DFT results

## beta-Si3N4, point defect Cr_Si, charge -2, spin 2, about Cs symmetry, nucleus: N with 2 Si at 1.65 to 1.66 Å and 1 Cr at 1.94 Å, 1.94 Å from the atom with the most spin
r2SCAN on HSE06 geometries results
remark: in a test radical the isotropic part was over 25% off the all-electron value
a_iso(¹⁴N): -2.85 MHz
¹⁴N dipolar HFCC A_dip (A∥ = A_iso + 2A_dip): 0.20 MHz

## Al2O3 on cation-terminated In0.5Ga0.5As(001), Ga atom (bonded to 4 As at 2.47 to 2.48 Å; 9.3 Å into the In0.5Ga0.5As from the interface) in a stack
HSE06 ΔSCF results
remark: atoms' shifts narrowly missed their lab check; one small model of the interface; the alloy is an ordered stand-in
ΔBE(Ga 2p) vs. the In0.5Ga0.5As interior mean: 0.00 eV

## amorphous InGaZnO_x (In/Ga/Zn molar ratio 2/1/1), O atom (bonded to 2 In, 1 Ga and 1 Zn; 2.63 Å from the defect) at an O vacancy (charge +2; the missing O was bonded to 2 In and 2 Ga; nearest metals In at 2.2 Å, In at 2.5 Å, Ga at 2.5 Å, Ga at 2.6 Å and In at 3.0 Å)
LAK on r2SCAN geometries results
remark: such values missed their lab check; a learned potential made the glass; includes a lasting rearrangement of the glass
¹⁷O C_Q: -3.44 MHz

## added Mo atom in a-Ta2O5, defect charge +5, ensemble average over cells
DFT (r2SCAN) results
remark: a learned potential made the glass
Mo Bader charge, initial configuration of migration: 2.61 e
initial-state total magnetic moment for migration: 1 Bohr magnetons
nearest-neighbor distance of Mo in the initial state of migration: 1.74 angstrom
network deformation energy of the glass in the initial configuration of the diffusion hop: 11.67 eV

## the aqueous oxidation of the Si-Si bond of Si(GeH3)(SiH3)(OH)-SiH3 (a cluster model of SiGe) by HO2⁻, 3 further explicit waters, etchant at 1 mol/L, multistep oxidation
ωB97M-V/C-PCM//B3LYP-D4 results
remark: this method missed its lab check
free energy of activation ΔG_act (25 °C, max. rise from reactants or any prior minimum): 27.4 kJ mol⁻¹
common logarithm of the transition-state theory (TST) rate per bond per second in 1 molar etchant at 25 °C: 8.0

## cubic Ta (space group Im-3m), uniaxial strain ⊥ (111), zero transverse strain
DFT-PBEsol results
remark: past the first instability in r2SCAN
tensile Cauchy stress σ at a strain of 45%: 37.4 GPa
tensile Cauchy stress σ at a strain of 48%: 37.2 GPa
tensile Cauchy stress σ at a strain of 51%: 36.9 GPa
tensile Cauchy stress σ at a strain of 54%: 36.3 GPa

## gas-phase ligand-exchange reaction GeCl4 + SiH2Cl2 → GeHCl3 + SiHCl3
r2SCAN-D4//ωB97X-D3(BJ) results
remark: not checked against measurements
ΔH‡ (298 K, singlet path, vs. separated reactants): 149.5 kJ mol⁻¹

## Ga-doped tetragonal (P42/nmc) Hf0.5Zr0.5O2 with Ga on 6.25% of cation sites and compensating vacancies on 1.56% of O sites, Hf15Zr15Ga2O63 SQS supercell, one configuration, matched to the polar phase's (001) plane at 0% biaxial strain, own lowest-energy orientation
HSE06 on r2SCAN+rVV10 geometries results
remark: not checked against measurements; the tetragonal cell is distorted, and is tetragonal only on average
computed VBM–CBM gap (counting any defect levels): 5.76 eV

## layer of adsorbed NH2 on Si-terminated C49 TiSi2(021) (lattice parameters a < c < b), 1.36 nm² of surface per periodic cell
optB88-vdW//rev-vdW-DF2 results
remark: not checked against measurements
mean energy of formation per adsorbate from NH3(g) and H2(g) at 0.7 per nm²: -1.40 eV
mean energy of formation per adsorbate from NH3(g) and H2(g) at 3.7 per nm²: -1.06 eV
mean energy of formation per adsorbate from NH3(g) and H2(g) at 5.2 per nm²: -0.91 eV
mean energy of formation per adsorbate from NH3(g) and H2(g) at 7.4 per nm²: -0.76 eV

## InGaZnO4 (amorphous)
HSE06 on r2SCAN+rVV10 cells results
remark: a learned potential made the glass
computed E_LUMO − E_HOMO, including tail states: 2.66 eV

## m-Hf0.5Zr0.5O2 (101) slab in vacuum (P21/c, 12 cation layers), Hf and Zr alternating from plane to plane, clean and uncapped
r2SCAN+rVV10 results
remark: not checked against measurements
average Bader charge per cation in cation layer 1 from each surface, both sides averaged: 2.55 e
average Bader charge per cation in cation layer 2 from each surface, both sides averaged: 2.65 e
average Bader charge per cation in cation layer 3 from each surface, both sides averaged: 2.66 e
average Bader charge per cation in cation layer 4 from each surface, both sides averaged: 2.66 e
average Bader charge per cation in cation layer 5 from each surface, both sides averaged: 2.66 e
average Bader charge per cation in cation layer 6 from each surface, both sides averaged: 2.66 e

## amorphous SiO2 surface bearing 4.1 OH groups per nm², reaction O-[C2H6ClSi]* + Ru(EtCp)2 → O-Ru(EtCp)* + [C2H6ClSi]EtCp (Ru(EtCp)2 = bis(ethylcyclopentadienyl)ruthenium) at a full inhibitor layer of dichlorodimethylsilane (bound by SiMe2Cl2 + H* → SiC2H6Cl* + HCl; 2.8 per nm²), less one molecule per cell,, cell footprint 1.45 nm², gas pressure set to 10 Pa
transition-state theory on HSE06-D3(BJ)//r2SCAN+rVV10 results
remark: not checked against measurements; from a constrained structure, not a true saddle; one patch of a glass that a learned potential made; the slab has a lower form; with estimated vibrations
log10(k/s⁻¹) from the adsorbed state at 250 °C: -19.5

## reaction C2H2* → 2 CH* on Mo/N-terminated β-Mo2N(001)
r2SCAN+rVV10//rev-vdW-DF2 results
remark: the same calculation in rev-vdW-DF2 missed its lab check
transition-state energy relative to the adsorbed reactant: 1.62 eV
ETS − E(gas-phase reactant): -1.32 eV

## single palladium adatom on suspended monolayer HfSe2 (1T polytype) without defects, landing site, 48 atoms in the sheet supercell
r2SCAN+rVV10 results
HOMO level, with the atom-side vacuum level as zero: -5.64 eV
ε_LUMO relative to E_vac on the atom's side: -4.86 eV

## heterophase boundary joining fcc Ir(111) to B20-structured CoSi(001), stacking from bottom to top, 15:5 coincidence cell, strain ≤ 1%, close-packed rows rotated by 3° from one crystal to the next
LDA + Landauer transport results
remark: the same calculation in r2SCAN missed its lab check on sharp joins of pure metals; an idealized interface; sensitive to the cell, as the crystal has few channels; its magnetic state is unsure
RA: 16.0 fΩ m²
electron reflection coefficient R (mean), bottom Ir side incidence: 97.7 %
⟨R⟩ from the top CoSi side: 43.3 %
Landauer conductance divided by cross-sectional area: 0.04393 ×10¹⁵ S/m²

## reaction MoO2(acac)* → MoO(acac)* + O* on Mo(110), acac: acetylacetonate
r2SCAN+rVV10//rev-vdW-DF2 results
remark: this method puts whole depositions too far uphill
ΔrE for separately adsorbed species: -0.95 eV

## free-standing (111) slab of polar orthorhombic (Pca21) ZrO2 with 8 cation layers, polar c axis, optimized in-plane lattice constants, as-cut surface areas used, unpassivated
one-shot HSE06 on r2SCAN+rVV10 orbitals and geometries results
remark: not checked against measurements
bulk energy of the parent phase with respect to monoclinic P21/c bulk: 62.4 meV per cation

## amorphous In2O3 (a-In2O3), In atom (bonded to 6 O; to 5 O without the defect; 3.31 Å from the defect) at an O vacancy holding one H (charge +1; as H on metal; the missing O was bonded to 3 In; nearest metals In at 1.6 Å, In at 2.2 Å, In at 2.4 Å, In at 3.1 Å and In at 3.8 Å)
DFT (r2SCAN) results
remark: not checked against measurements; a learned potential made the glass; includes a lasting rearrangement of the glass; without the cell's charged background, about 0.2 eV higher per unit of positive charge; with the core hole its sign may differ
initial-state In 1s core-level shift (CLS) from the mean In binding energy in the defect-free film: 0.12 eV
change in the atom's initial-state In 1s binding energy on introducing the defect: 0.03 eV

## vacancy left by removing one Si atom from the Lu/Si-terminated (001) surface of CrB-type LuSi, non-reconstructed surface
RPBE results
remark: not checked against measurements; this ideal face wouldn't be stable in equilibrium
effective formation energy with chemical potentials set by the stoichiometric bulk crystal at 300 °C: 0.92 eV

## B1-phase Ga0.75Sc0.25N with Y occupying 12.5% of cation sites, no applied stress, one SQS realization with cell contents Ga30Sc12Y6N48
HSE06 on r2SCAN+rVV10 geometries results
remark: the same calculation in r2SCAN+rVV10 missed its lab check
energy relative to the wurtzite-type (B4) structure: 407.3 meV per formula unit

## alpha-Al2O3, point defect P_O, 1×10²⁰ cm⁻³ defects in the +5 charge state, P displaced on relaxation into an interstitial–vacancy-like pair, without phonon–carrier scattering
PBEsol (partly with r2SCAN force constants) + T-matrix and Boltzmann transport results
remark: the same calculation in r2SCAN missed its lab check on dopants that give free carriers; the defect's scattering is probably a little low
300 K lattice thermal conductivity k⊥c: 21.9 W/mK
κL ∥ c at room temperature: 22.3 W/mK

## WCl5/monolayer MoS2, freestanding, associative (non-dissociative) adsorption at 0.72 nm⁻²
RPBE-D3//r2SCAN+rVV10 results
remark: not checked against measurements
adsorption energy, defined as E(adsorbate/surface) − E(surface) − E(free adsorbate): -0.55 eV

## amorphous indium gallium oxide (1:2 In:Ga) with one O replaced by N, parent site O, CN = 3: Ga 1.84 Å, In 2.11 Å, In 2.19 Å, Fermi level: CBM, references: ½N2, ½O2
DD-PBE0 results
remark: a learned potential made the glass; not checked against measurements, and a related check on crystals missed; one site in one model
E^f (q = -1): 3.12 eV

## substitutional Cr on the N site (Cr_N) in freestanding monolayer h-BN
dielectric-dependent range-separated hybrid r2SCAN results
remark: such values missed their lab check
(2+/+) charge transition level above the VBM: 0.51 eV
(+2/+1) charge transition level relative to the vacuum level: -7.34 eV
(+/0) charge transition level above the VBM: 2.97 eV
(+1/0) charge transition level relative to the vacuum level: -4.87 eV
(0/-) charge transition level above the VBM: 5.97 eV
(0/-1) charge transition level relative to the vacuum level: -1.88 eV